Calculations on Nb$_3$V$_2$N$_5$ (No. 166) (at 6 GPa) with DFT-PBEsol yield a lattice parameter a of 3.002 Å, a c-axis length of 36.66 Å, a mass per unit volume of 7.848 g/cm^3, an average nearest-neighbour interatomic distance of 2.100 Å, a distance from niobium to the closest atom in its first coordination shell of 2.161 Å and a longest Nb–neighbour distance in the first coordination sphere of 2.166 Å.
Calculations on BaLaZn$_2$Ge$_2$ (No. 187) with MACE-MPA-0 (machine-learned potential) (remark: without LO-TO splitting) yield a top zone-centre optical mode of 184 1/cm.
With SevenNet-0 (machine-learned potential), we obtain for GaAl$_2$BAs$_4$ (No. 156) a C44 of 26.91 GPa.
Calculations on W2Fe4ZnSn (R-3m) (spins alternating (10-10) planes) with DFT-PBE yield a mass per unit volume of 12.03 g/cm^3 and an average nearest-neighbour interatomic distance of 2.518 Å.
Calculations on PbSiSb$_2$ (No. 160) with DFT-HSE06 yield a theoretical VBM–CBM gap of 0.00 eV.
With GLLB-SC, we obtain for GaAl$_3$P$_2$As$_2$ (No. 6) (remark: doubtful) an average electron effective mass of 0.23 m₀.
With DFT-PBE, we obtain for Ga$_2$NP (No. 187) (remark: doubtful) a DOS near E$_F$ (about ±0.2 eV) of 0.076 states/eV per atom.
Calculations on Mg$_4$AlNbO$_8$ (No. 82) (+2.25% shear deformation between [001] and [100]) with DFT-PBE yield a strain energy per atom of 1.109 meV per atom and a shear stress component of 1.219 GPa.
Calculations on GeSi$_2$O$_6$ (No. 21) ([001] axis strained uniaxially by -1%) with DFT-PBE yield a mean atomic volume of 14.9 Å³/atom.
With SCAN, we obtain for Mo$_4$STe$_7$ (No. 156) a theoretical VBM–CBM gap of 0.00 eV.
With DFT-r2SCAN, we obtain for CaPbZr$_2$O$_6$ (No. 123) a ΔE$_f$ of -3.03 eV per atom.
With DFT-PBE, we obtain for SnSi$_3$O$_8$ (No. 5) a theoretical VBM–CBM gap of 3.58 eV.
Calculations on RuMo (P-6m2) with DFT (LDA) yield an in-plane ρλ product of 5.327 10⁻¹⁶ Ω m² and a ρλ product along [001] of 7.120 10⁻¹⁶ Ω m².
With DFT-PBEsol, we obtain for Ga4P3As (I-42m) a mean atomic volume of 20.7 Å³/atom.
With GFN1-xTB (tight binding), we obtain for W$_2$MoReS$_8$ (No. 187) (remark: doubtful: it relaxed to a cell whose proportions differ from the given one's by over 8%) a min. optical phonon freq. at Γ (imag. as negative) of 13.58 1/cm.
With DFT-r2SCAN, we obtain for rock-salt HfN (No. 225) a DOS near E$_F$ (about ±0.2 eV) of 0.296 states/eV per atom and an average Fermi velocity of 11.13 10⁵ m/s.
With DFT-HSE06, we obtain for PbRu2SnO6 (P4/mmm) (remark: doubtful) a highest spin moment of any atom of 1.078 μB.
Calculations on HfS$_2$ (No. 14) with DFT-PBE yield a ΔE$_f$ of -1.48 eV per atom.
With r²SCAN+D3(BJ), we obtain for SnSiO4 (Cmmm) (+2.4% biaxial strain in the (001) plane) a strain energy per atom of 14.52 meV per atom and an average in-plane stress (tensile positive) of 10.01 GPa.
Calculations on FeTaO4 (Cmm2) with DFT-PBEsol (remark: not the ground state) yield a magnetic moment per atom of 0.82 μB per atom.
With HSE06@PBE, we obtain for a sheet of SnMgO2 a theoretical direct band gap of 3.987 eV.
With PET-OMat-S (machine-learned potential), we obtain for Hf3WO8 (C222) an incompressibility of 184 GPa.
Calculations on BaH2Cu3V2O10 (C2/m) with DFT-PBE yield a theoretical VBM–CBM gap of 0.00 eV.
With DFT-PBE, we obtain for Sc$_6$InN$_7$ (No. 12) (+6.75% shear deformation between [010] and [100]) a strain energy per atom of 25.91 meV per atom and a shear stress component of 10.50 GPa.